Simulation summary

According to r2SCAN on r2SCAN+rVV10 geometries, the adsorbed product of the step O-SiMe3* + H → O-SiMe2(CH2)* + H2 (earlier: SiMe3(NMe2) binds at O-H and loses NMe2 as HNMe2) on (101) face of alpha-cristobalite SiO2 carrying 4.9 hydroxyls per square nanometre as single silanols (adsorbed at an areal density of 0.61/nm²) (remark: the product may have lower forms) has an E_vac(with adsorbate) − E_vac(without adsorbate) of -0.31 eV.